DFT results

We ran r2SCAN shifted to the HSE06 gap on LaYZn2As2O2 [P4mm] and found that its refractive index at long wavelengths is 2.96, its electronic permittivity is 8.76, its refractive index at 589 nm is 3.29, its birefringence at long wavelengths is 0.178, its birefringence at 589 nm is 0.300 and its onset of direct absorption at 1 per μm is 2.19 eV. We ran r2SCAN+U shifted to the HSE06 gap on OsNiRb2O6 [P-3m1] and found that its refractive index at long wavelengths is 2.32, its electronic permittivity is 5.39, its refractive index at 589 nm is 2.86, its birefringence at long wavelengths is 0.541, its birefringence at 589 nm is 1.139 and its onset of direct absorption at 1 per μm is 2.16 eV.